DFT results

the surface step WBr₅* + SiH₃* → WBr₄* + SiH₃Br* on the silicon-terminated (112) face of tetragonal WSi₂ was studied in harmonic transition-state theory on RPBE//rev-vdW-DF2 (remark: further bonds break past the saddle), where its log10 of the forward rate constant in s⁻¹ (200 °C, per site at unit coverages) equals 6.1, its log10 of the forward rate constant in s⁻¹ (300 °C, per site at unit coverages) equals 7.5 and its log10 of the forward rate constant in s⁻¹ (400 °C, per site at unit coverages) equals 8.5.

Within DFT-r2SCAN, an O atom (neighbours Zn at 1.97 Å (which has 4 O), In at 2.15 Å (4 O), In at 2.23 Å (6 O), Ga at 2.28 Å (5 O); 2.28 Å from the defect) at an O vacancy (charge +1; the missing O was bonded to 1 In and 2 Zn; nearest metals Zn at 1.8 Å, In at 1.8 Å, Zn at 1.9 Å, Ga at 3.5 Å and Ga at 3.7 Å) in amorphous phase of In-Ga-Zn-O with 1:2:1 cation stoichiometry (remark: a learned potential made the glass; this form is never the stable one in HSE06) is found to have a net s spin on the atom (in its PAW sphere) of 0.010 electrons and a net p spin on the atom (in its PAW sphere) of 0.082 electrons.

Al lattice sites left vacant at random in Ni₂Al₃ (space group P3̄m1, no. 164) (12.0 per 100 lattice sites, or 20% of the Al sites) was studied in DFT-PBEsol (remark: the lattice partly rebuilt itself on relaxing; a cell changed shape, which a film might not allow), where its shortest distance from Ni to the nearest Ni equals 2.34 Å, its shortest distance from Ni to the nearest Al equals 2.28 Å and its shortest distance from Al to the nearest Al equals 2.51 Å.

the nitrogen-on-oxygen substitutional defect in amorphous indium-gallium-zinc oxide (In:Ga:Zn molar ratio of 10:1:1) (at an O site originally bonded to Ga at 1.86 Å, In at 2.18 Å, In at 2.24 Å, In at 2.28 Å, Fermi level at the conduction band minimum, against ½N2 and ½O2) was studied in DFT-r2SCAN (remark: a learned potential made the glass; not checked against measurements, and a related check on crystals missed; one site in one model), where its formation energy (charge +1) equals 5.49 eV and its formation energy (charge -1) equals 4.01 eV.